First-principles data

Compound  Space group  Case  Theory  Result  measured
NaVO3  Cc  -  r2SCAN meta-GGA  density 3.66 g/cm³; cohesive energy 5.29 eV/atom  NaVO3 (β, metamunirite, Pnma): density = 2.92 g/cm³ (calculated from unit cell, X-ray)
AgPb2Br5  C2/c  -  r2SCAN+rVV10  density 6.62 g/cm³; energy above competing phases 0 meV/atom; cohesive energy 3.00 eV/atom  -
NaPa2TaO8  I-42m  -  r2SCAN+rVV10  density 8.85 g/cm³; energy above competing phases 75 meV/atom; cohesive energy 7.28 eV/atom  -
KPtTl  P21/m  treated as non-magnetic  r2SCAN meta-GGA  density 8.07 g/cm³; states at Fermi level 0.212 per eV per atom  -
LuCr2Ga  Fm-3m  -  r2SCAN+rVV10  density 8.46 g/cm³; energy above competing phases 138 meV/atom; cohesive energy 3.99 eV/atom  -
LuAlGeO5  Pbam  -  r2SCAN meta-GGA  density 7.14 g/cm³; energy above competing phases 12 meV/atom; cohesive energy 6.23 eV/atom  -
Cr2SnS4  P2/m  -  r2SCAN meta-GGA  density 4.10 g/cm³; energy above competing phases 57 meV/atom; cohesive energy 3.98 eV/atom; states at Fermi level 0.05 per eV per atom  -
RuCu4Al7  R-3m  -  r2SCAN meta-GGA  density 5.24 g/cm³; energy above competing phases 37 meV/atom; cohesive energy 4.24 eV/atom; states at Fermi level 0.25 per eV per atom  -
AlVO4  P-1  -  r2SCAN meta-GGA  density 2.72 g/cm³; cohesive energy 6.11 eV/atom  -
SrRh2Pb  Fm-3m  -  r2SCAN meta-GGA  density 10.47 g/cm³; energy above competing phases 226 meV/atom; cohesive energy 4.04 eV/atom; states at Fermi level 0.49 per eV per atom  -
Na2C2  I41/acd  -  r2SCAN meta-GGA  density 1.64 g/cm³; energy above competing phases 115 meV/atom; cohesive energy 4.23 eV/atom  density = 1.575 g/cm³ (tetragonal)
BeP2O6  P43212  -  r2SCAN meta-GGA  density 2.63 g/cm³; energy above competing phases 19 meV/atom; cohesive energy 5.55 eV/atom  -